DFT results

Crystal & System & Theory & Remark & Layer-resolved ECoN averaged over both slab faces, cation layer 1 from the surface & Layer-resolved ECoN averaged over both slab faces, cation layer 2 from the surface & Layer-resolved ECoN averaged over both slab faces, cation layer 3 from the surface \\
\hline
6-cation-layer (10$\bar{1}$1) free-standing slab of La$_{2}$O$_{3}$ in the hexagonal P-3m1 phase & planes indexed in a 3.9 × 3.9 × 6.1 Å lattice, (2×1) surface mesh, loading of 3 H$_{2}$O/55 Å² on each face & r2SCAN+rVV10 & not checked against measurements & 5.9 & 6.2 & 5.9 \\